{"formula": "Si: silicon with 3 Au added and 1 Si removed, in charge state −1, structure 5a6a8e", "xc": "PBEsol", "relative energy (starting structure = 0) [eV]": -0.39}